First-principles data

Calculations on trigonal At3 Cs2 Na1 (space group P-3m1) with PBEsol0 yield a calculated band gap of 4.2 eV.

Calculations on cubic Li1 Nb1 Os1 Sn1 (space group F-43m) with MACE-MPA-0 (machine-learned potential) yield a highest zone-centre vibration of the computed cell of 391.9 cm⁻¹.